Computed values

r2SCAN+D3(BJ) predicts that NbSeS₄ [C2/c, #15] (remark: doubtful: the cell and its end members may not have kept one structure) has an alloy formation enthalpy from the C2 parent compounds SeS₂ and NbS₂ of 125.2 meV per atom.